DFT results

formula & space group & functional & remark & energy relative to the composition-weighted average of Mg$_{5}$HgO$_{6}$ and Zn$_{5}$HgO$_{6}$ in their C2/m forms [meV per atom] \\
\hline
Mg4ZnHgO6 & C2/m & r2SCAN & doubtful: the cell and its end members may not have kept one structure & -3.429 \\